| compound | symmetry | case | functional | remark | result |
|---|---|---|---|---|---|
| Hf5MoCo4 | No. 123 | - | v2-sregTM | - | near-Fermi-level density of states (DOS, window half-width ≈ 0.2 eV) 0.657 states/eV per atom; spin polarization P close to the Fermi level 35.69 %; highest spin magnetic moment among all atomic sites 1.216 Bohr magnetons |
| MgPd5Al2 | No. 139 | - | r²SCAN | - | ρ 8.604 g/cm^3; average nearest-neighbor distance ⟨dNN⟩ 2.626 angstrom; lattice parameter along the a axis 4.086 angstrom; length of lattice vector c 14.11 angstrom; mean bond length between the Pd site and its 12 nearest neighbours 2.783 angstrom |
| SrYAuS3 | P21/m | - | PBEsol | - | calculated minimum direct band gap 0.245 eV |
| Mn3Co5 | No. 25 | +4.5% biaxial strain in the (001) plane | PBEsol+DMFT | - | largest long-lived d-shell local moment in the paramagnetic state 1.238 Bohr magnetons; largest equal-time local magnetic moment of any d shell 2.431 Bohr magnetons; quasiparticle mass enhancement 2.006 |
| MgTi2O4 | No. 227 | -1.2% uniaxial strain along [111] | PET-OMAD-S (machine-learned potential) | - | total energy per atom referenced to zero strain 0.599 meV atom⁻¹; uniaxial stress (tension positive) -1.361 GPa |
| Ta5Mn4Fe | No. 123 | - | r²SCAN | - | bulk elastic modulus 246 GPa |
| BaLaNiSbO6 | No. 8 | at 4 GPa | PBEsol | - | mean atomic volume 12.5 Å³/atom |
| Fe2IrZn | Cmmm | spins parallel | rMS-RPBEl | - | mean atomic volume 12.9 Å³/atom |
| Au2Ag6Bi | No. 71 | at 6 GPa | r²SCAN | - | calculated band-gap energy 0.00 eV |
| BaNi4O7 | No. 176 | - | PBEsol | - | total magnetic moment per atom 0.32 μB/atom |
| Sc2FeAlC | No. 123 | - | HSE06 | - | calculated band-gap energy 0.00 eV |
| Li2ThBi2 | P-3m1 | at 1 GPa | PBEsol | - | mean atomic volume 26.9 Å³/atom |
| AgHg2InS4 | No. 8 | - | r²SCAN+D4 | - | median optical transition energy 4.008 eV |
| K2HgSiSe4 | I-42m | - | HSE06 | - | single-crystal elastic constant C33 75.13 GPa; single-crystal elastic constant C44 6.39 GPa; VRH Poisson's ratio 0.292; polycrystalline longitudinal sound velocity 2.803 km s⁻¹; vt (polycrystal) 1.519 km s⁻¹; ΘD (elastic) 166.0 K |
| SbGa2Al4P7 | Imm2 | - | r²SCAN | - | ρ 3.204 g/cm^3; average nearest-neighbor distance ⟨dNN⟩ 2.393 angstrom; lattice parameter along the a axis 3.891 angstrom; b 3.893 angstrom; length of lattice vector c 40.10 angstrom; mean bond length between the Sb site and its 4 nearest neighbours 2.719 angstrom |
| Cs4Se2TeS3 | No. 9 | P1 order with 62% unlike pairs | PBEsol | doubtful: a label or description may not fit the structure that was computed | formation energy -0.82 eV per atom |